DFT results

* one water molecule incorporated either molecularly or dissociatively (two OH) in amorphous GaZnO of composition Ga:Zn = 1:1: HSE06 hybrid DFT (remark: a learned potential made the glass; not checked against measurements, and a related check on crystals missed) standard deviation over sites neighboring voids of the energy change on splitting the molecule into two hydroxyls 0.29 eV